Task: estimate the PBEsol result for Ba₂SnGe (space group Amm2).
Answer: bulk modulus B 32 GPa

Task: estimate the HSE06 result for Sr2PdCuP2 (space group P-6m2).
Answer: E_f -1.0 eV/atom

Q: What does HISS give for Nb4V3Mo2 (space group P-3m1)?
A: The density of states within about 0.2 eV of the Fermi energy is 0.816 states/eV per atom.

Task: estimate the HSE06 result for CoP₂O₆ (space group P-31m) (remark: not the ground state).
Answer: magnetic moment per atom 0.3 μB per atom

Task: estimate the OFR2 result for MgZn₂Ge₃ (space group Cmmm).
Answer: volume 17 Å^3/atom

Task: estimate the r2SCAN result for GdRu₂ (space group Fd-3m) (same cell size and shape as GdFe₂).
Answer: density of states within about 0.2 eV of the Fermi energy 0.947 states/eV per atom, spin polarization near the Fermi level -20.82 % and largest atomic spin magnetic moment 7.122 μB

Task: estimate the r2SCAN result for Nb₃Mo₄ (space group R-3m).
Answer: volume 17 Å^3/atom

Q: What does HSE06 give for ScRuCo₂C (space group P4/mmm) (-1% biaxial strain parallel to (001))?
A: The calculated band gap Eg is 0.0 eV.

Task: estimate the PBEsol result for Co₂Si (space group Fm-3m).
Answer: magnetic moment per atom 0.2 μB per atom

Q: What does optPBE-vdW give for KMg₄PAs₂ (space group P4/mmm)?
A: The directional harmonic mean hole mass ⟨1/mh*⟩⁻¹ is 0.639 mₑ, the GH is 12.33 GPa, the Hill Young's modulus EH is 32.47 GPa, the stiffness matrix element C11 is 85.53 GPa and the stiffness matrix element C12 is 13.65 GPa.

Q: What does optPBE-vdW give for TiRuNiZn (space group Pmmm)?
A: The wavenumber of the lowest-lying optical phonon at the Brillouin zone centre (negative if imaginary) is 137.7 1/cm.

Q: What does r2SCAN+D3(BJ)-ATM give for Zr₃P₂O₃ (space group Cmcm) (remark: doubtful)?
A: The directional harmonic mean hole mass ⟨1/mh*⟩⁻¹ is 1.325 mₑ.